r2SCAN meta-GGA gives an In atom (neighbours O at 2.04, 2.09, 2.29 and 2.44 Å; H at 1.72 Å; nearest metal Zn at 3.12 Å; 1.72 Å from the defect) at an O vacancy holding two H (charge 0; as two H on metals; the missing O was bonded to 2 In and 1 Zn; nearest metals In at 2.0 Å, Zn at 2.1 Å, In at 2.1 Å, Zn at 3.6 Å and Zn at 3.6 Å) in amorphous InGaZnO4 of low density (5.53 g/cm³) (remark: such values missed their lab check, which had only other elements; a learned potential made the glass) a C_Q(¹¹⁵In) of -491 MHz and an asymmetry parameter η of the electric field gradient tensor of 0.54.